Simulation summary

AgGaTeS in I212121 by r²SCAN+rVV10 shifted to the HSE06 gap -> refractive index n along [100] at λ = 589 nm 3.05, refractive index for 589 nm light polarised parallel to the b-axis 3.17, refractive index nc at 589 nm 3.10